First-principles data

Task: estimate the r2SCAN+rVV10 result for a Ru substitutional on Sn (Ru_Sn) in alpha-tin monoxide.
Answer: Bader charge of the Ru atom in charge state 0 1.01 e

Task: estimate the r2SCAN result for a Ru interstitial defect (Ruᵢ) in wurtzite beryllium oxide.
Answer: Bader charge of the Ru atom in charge state +5 2.07 e, Bader charge of the Ru atom in charge state +4 1.74 e, Bader charge of the Ru atom in charge state +3 1.34 e, Bader charge of the Ru atom in charge state +2 0.86 e, Bader charge of the Ru atom in charge state +1 0.33 e and Bader charge of the Ru atom in charge state 0 -0.30 e

Q: What does r2SCAN+rVV10 give for a Ru substitutional on Al (Ru_Al) in B3 aluminum antimonide (remark: this charge state isn't settled)?
A: The Bader charge of the Ru atom in charge state -1 is -0.31 e and the Bader charge of the Ru atom in charge state -2 is -0.24 e.

Task: estimate the r2SCAN result for interstitial Ru in diamond-cubic Ge (Fd-3m).
Answer: Bader charge of the Ru atom in charge state -1 -0.37 e

Task: estimate the r2SCAN+rVV10 result for a Ru interstitial defect (Ruᵢ) in alpha-arsenic triselenide.
Answer: Bader charge of the Ru atom in charge state +2 0.46 e, Bader charge of the Ru atom in charge state +1 0.40 e, Bader charge of the Ru atom in charge state 0 0.20 e, Bader charge of the Ru atom in charge state -1 0.21 e and Bader charge of the Ru atom in charge state -2 0.16 e

Q: What does r2SCAN give for a Ru interstitial defect (Ruᵢ) in hafnium silicate (HfSiO₄) (I4₁/amd, tetragonal)?
A: The Bader charge of the Ru atom in charge state -4 is -1.26 e.

Q: What does r2SCAN give for a Ru interstitial defect (Ruᵢ) in zincblende gallium phosphide?
A: The Bader charge of the Ru atom in charge state +2 is 0.18 e, the Bader charge of the Ru atom in charge state +1 is 0.09 e, the Bader charge of the Ru atom in charge state 0 is 0.00 e and the Bader charge of the Ru atom in charge state -2 is -0.42 e.

Q: What does r2SCAN give for a Ru interstitial defect (Ruᵢ) in anosovite-type tantalum(V) nitride?
A: The Bader charge of the Ru atom in charge state +6 is 1.47 e, the Bader charge of the Ru atom in charge state +5 is 1.40 e, the Bader charge of the Ru atom in charge state +4 is 1.26 e, the Bader charge of the Ru atom in charge state +2 is 0.87 e, the Bader charge of the Ru atom in charge state +1 is 0.58 e and the Bader charge of the Ru atom in charge state 0 is 0.33 e.

Task: estimate the r2SCAN result for a Ru substitutional on Al (Ru_Al) in alpha-aluminum fluoride (R3̄c, rhombohedral).
Answer: Bader charge of the Ru atom in charge state +2 2.59 e, Bader charge of the Ru atom in charge state +1 2.30 e, Bader charge of the Ru atom in charge state 0 1.90 e and Bader charge of the Ru atom in charge state -1 1.37 e

Task: estimate the r2SCAN result for a Ru interstitial defect (Ruᵢ) in sinoite (disilicon dinitride oxide).
Answer: Bader charge of the Ru atom in charge state +2 1.03 e, Bader charge of the Ru atom in charge state +1 0.55 e, Bader charge of the Ru atom in charge state 0 -0.13 e, Bader charge of the Ru atom in charge state -1 -0.55 e, Bader charge of the Ru atom in charge state -2 -1.19 e and Bader charge of the Ru atom in charge state -3 -1.56 e

Q: What does r2SCAN give for a substitutional Ru atom (Ru_C) in carbon (C) (Fd3̄m, cubic)?
A: The Bader charge of the Ru atom in charge state +1 is 0.85 e, the Bader charge of the Ru atom in charge state 0 is 0.63 e and the Bader charge of the Ru atom in charge state -1 is 0.54 e.

Q: What does r2SCAN give for a Ru substitutional on Ti (Ru_Ti) in rutile titanium dioxide?
A: The Bader charge of the Ru atom in charge state -2 is 1.47 e.

Q: What does r2SCAN+rVV10 give for the added Ru atom (originally bonded to 3 Ru) carrying 2 Cl and 3 CO on Ru(0001) with a single adatom (1.57 nm² surface cell) (remark: a ligand lies nearer to the terrace than to the adatom; a state may be metastable; its electronic state is in doubt)?
A: The Bader atomic charge of Ru is 0.66 e, the net Bader charge of all ligands is -1.91 e, the outward displacement of the Ru atom is 0.46 Å, the shortest surface bond of the Ru atom is 2.63 Å and the number of bonds still linking the Ru atom to the surface is 3.

Q: What does r2SCAN give for a Ru substitutional on Si (Ru_Si) in 4H-silicon carbide (2b site, CN = 4 (C), d_avg = 1.89 Å)?
A: The Bader charge of the Ru atom in charge state +2 is 1.00 e, the Bader charge of the Ru atom in charge state +1 is 0.89 e, the Bader charge of the Ru atom in charge state 0 is 0.76 e and the Bader charge of the Ru atom in charge state -1 is 0.66 e.

Task: estimate the r2SCAN result for Ru on Si's site in zinc-blende GeSi (F-43m).
Answer: Bader charge of the Ru atom in charge state 0 -0.31 e and Bader charge of the Ru atom in charge state -1 -0.36 e

Task: estimate the r2SCAN+rVV10 result for a Ru interstitial defect (Ruᵢ) in 2H-molybdenum disulfide (P6₃/mmc, hexagonal) (remark: this charge state isn't settled).
Answer: Bader charge of the Ru atom in charge state 0 0.45 e